First-principles data

According to DFT-PBEsol, RuFe2ZnC (ruthenium iron zinc carbide) in P4/mmm (under 15 GPa) has a volume strain εV of -5.844 %.
According to DFT (r2SCAN), NiAs-type niobium monosulfide (under 5 GPa) has a volume strain εV of -2.527 %.
According to hybrid DFT (HSE06), lithium niobate-type zinc metagermanate (under 3 GPa) has a volume strain εV of -1.288 %.
According to hybrid DFT (HSE06), zinc telluride in P6422 (under 8 GPa) has a volume strain εV of -11.03 %.
According to DFT (r2SCAN), In5N3As2 in I4/mmm (under 3 GPa) has a volume strain εV of -3.322 %.
At the DFT-PBEsol level, Zn3S2Se in P63mc (under 4 GPa) shows a volume strain εV of -4.781 %.
At the DFT (r2SCAN) level, CuMgSTe in P4/mmm (under 1.5 GPa) shows a volume strain εV of -2.066 %.
At the DFT (r2SCAN) level, In7Te10 (indium telluride) in R32 (under 3 GPa) shows a volume strain εV of -11.65 %.
At the DFT (r2SCAN) level, La2Ir3RhGe4 (lanthanum iridium rhodium germanide) in P-4m2 (under 20 GPa) shows a volume strain εV of -9.559 %.
At the DFT (r2SCAN) level, Fe5GaIn2 intermetallic in P4/mmm (under 15 GPa) shows a volume strain εV of -9.576 %.
According to DFT (r2SCAN), CeIrAl4Ga2 intermetallic in P4/mmm (under 3 GPa) has a volume strain εV of -2.639 %.
According to rVV10, C12H36Br2P4Tc in I-42m (at 2 GPa) has a volume strain εV of -9.841 %.